Q: What does SevenNet-l3i5+D3(BJ) (machine-learned potential) give for trigonal S3 Se2 Te1 Zn6 (P3m1, #156) (-0.75% biaxial strain in the (0001) plane)?
A: The ΔE vs. the undeformed cell is 0.868 meV/atom and the average of the two in-plane principal stresses (tension taken as positive) is -0.853 GPa.

Task: estimate the DFT-PBEsol result for monoclinic Bi4 Cd1 Sr4 Zn1 (Cm, #8) (+2.4% biaxial strain in the (001) plane).
Answer: ΔE vs. the undeformed cell 6.601 meV/atom and average of the two in-plane principal stresses (tension taken as positive) 1.355 GPa

Q: What does DFT-HSE06 give for cubic Al1 Mn1 (Pm-3m, #221) (-1% biaxial strain in the (111) plane) (remark: doubtful)?
A: The ΔE vs. the undeformed cell is 2.770 meV/atom.

Q: What does rVV10 give for trigonal S1 Se7 Ti1 Zr3 (P3m1, #156) (+1% biaxial strain in the (0001) plane, other dimensions held)?
A: The ΔE vs. the undeformed cell is 1.906 meV/atom and the average of the two in-plane principal stresses (tension taken as positive) is 1.252 GPa.

Q: What does DFT-PBEsol give for trigonal Cd1 Li1 Na1 O2 (P3m1, #156) (+3% biaxial strain in the (11-20) plane, other dimensions held)?
A: The ΔE vs. the undeformed cell is 9.859 meV/atom and the average of the two in-plane principal stresses (tension taken as positive) is 3.978 GPa.

Q: What does PET-OMAD-S (machine-learned potential) give for gamma-MoC (P-6m2) (+3% biaxial strain in the (10-10) plane)?
A: The ΔE vs. the undeformed cell is 38.00 meV/atom and the average of the two in-plane principal stresses (tension taken as positive) is 18.81 GPa.

Task: estimate the PET-OMat-S (machine-learned potential) result for GaBNP (P3m1) (-3.6% biaxial strain in the (0001) plane, other dimensions held).
Answer: ΔE vs. the undeformed cell 40.91 meV/atom and average of the two in-plane principal stresses (tension taken as positive) -16.17 GPa

Q: What does Tersoff (force field) give for orthorhombic ordered Ge0.25Si0.75 (Pmma, #51) (+2% uniaxial strain along [100], other dimensions held)?
A: The ΔE vs. the undeformed cell is 4.357 meV/atom and the longitudinal stress in uniaxial tension (+) or compression (−) is 3.356 GPa.

Task: estimate the DFT-r2SCAN result for tetragonal Ba2 N4 Ti1 Zr1 (P4mm, #99) (+2.4% biaxial strain in the (001) plane, other dimensions held).
Answer: ΔE vs. the undeformed cell 17.20 meV/atom and average of the two in-plane principal stresses (tension taken as positive) 6.357 GPa

Task: estimate the MACE-MPA-0 (machine-learned potential) result for monoclinic K1 La1 O6 Ti2 (C2/m, #12) (+2% uniaxial strain along [010]).
Answer: ΔE vs. the undeformed cell 2.883 meV/atom and longitudinal stress in uniaxial tension (+) or compression (−) 2.703 GPa

Q: What does MACE-MPA-0 (machine-learned potential) give for cubic I1 K2 O6 Y1 (Fm-3m, #225) (+3% biaxial strain in the (001) plane, other dimensions held)?
A: The ΔE vs. the undeformed cell is 20.46 meV/atom and the average of the two in-plane principal stresses (tension taken as positive) is 6.833 GPa.

Q: What does DFT-r2SCAN give for Hg4CdSe2Te3 (Imm2) (+0.5% biaxial strain in the (010) plane)?
A: The ΔE vs. the undeformed cell is 0.337 meV/atom and the average of the two in-plane principal stresses (tension taken as positive) is 0.328 GPa.

Task: estimate the DFT-PBEsol result for rhombohedral V2O3 (+1.6% uniaxial strain along [0001]) (remark: doubtful).
Answer: ΔE vs. the undeformed cell 2.078 meV/atom and longitudinal stress in uniaxial tension (+) or compression (−) 4.495 GPa

Task: estimate the r²SCAN+D4 result for Li4AgCl5 (R3m) (-1% uniaxial strain along [1-100]).
Answer: ΔE vs. the undeformed cell 0.129 meV/atom and longitudinal stress in uniaxial tension (+) or compression (−) -0.191 GPa

Q: What does DFT-PBEsol give for Ga2BP3 (Cmc21) (-0.75% uniaxial strain along [010])?
A: The ΔE vs. the undeformed cell is 0.577 meV/atom and the longitudinal stress in uniaxial tension (+) or compression (−) is -1.473 GPa.

Q: What does PET-MAD-S 1.6 (machine-learned potential) give for fluorite-type PtAl2 (+3.38% shear strain between [001] and [110])?
A: The ΔE vs. the undeformed cell is 2.392 meV/atom and the τ is 1.258 GPa.